1. Ga2Hg3Mg6 [Ibam]: r2SCAN mass density 6.47 g/cm^3, energy relative to the most stable decomposition products 54 meV per atom, cohesive energy of the solid 1.73 eV per atom, Fermi-level density of states 0.32 per eV per atom
2. Be2F6KLi [P42/n]: r²SCAN, on the structure from r²SCAN+rVV10 ε_∞ (r2SCAN) 1.70
3. Ge3Y [Cmcm]: r2SCAN net spin moment 0.00 Bohr magnetons per atom
4. Cs2PdSe2 [Cmc21]: r²SCAN+rVV10 ΔE_f -1.04 eV per atom
5. ClF6HK2 [C2/m]: HSE06 ε_s 6.4
6. Li4BaSb2 [R-3m]: r2SCAN mass density 3.90 g/cm^3, energy relative to the most stable decomposition products -12 meV per atom, cohesive energy of the solid 2.85 eV per atom
7. CaHf2N3 [P63/mmc]: PBEsol net spin moment 0.00 Bohr magnetons per atom
8. rubidium perchlorate [I41/amd]: r2SCAN highest zone-centre vibrational wavenumber excluding the longitudinal-optical (LO) shift 1149 cm-1